Calculated properties

- otherwise adsorbate-free GaSb(110) surface, reaction C(CH3)3* → H* + CH2C(CH3)2(g) (β-hydride elimination; the group's β H atom goes to a surface Sb atom that is bonded to its site) at two bonded surface atoms (Ga-C(CH3)3 and bare Sb), surface supercell of 1.58 nm²: r2SCAN+rVV10 transition-state interatomic distance of the H–Sb bond made in the reaction 1.79 angstrom, transition-state interatomic distance of the C–H bond broken in the reaction 1.89 angstrom, TS bond length of the shorter of the two Ga–C bonds that are cleaved 2.11 angstrom, TS bond length of the longer of the two Ga–C bonds that are cleaved 2.88 angstrom, lower bound on ν‡ (imaginary mode, absolute value) 847 1/cm